Computed values

interstitial C at the asymmetric 53° grain boundary (12 -10 -2 3)/(-4 -6 10 13) in hcp Ru (site ranked 90 of 123 from the most stable by a learned potential, 0.77 solute atoms per nm²) was studied in r2SCAN + Landauer transport (remark: this method missed its lab check on pure metals' clean boundaries), where its increase in resistance-area product over the clean boundary equals 0.022 fΩ m², its area-specific resistance equals 0.808 fΩ m², its ⟨R⟩ from the (12 -10 -2 3) grain side equals 52.6 %, its ⟨R⟩ from the (-4 -6 10 13) grain side equals 59.7 % and its Landauer conductance per unit area equals 0.6948 ×10¹⁵ S/m².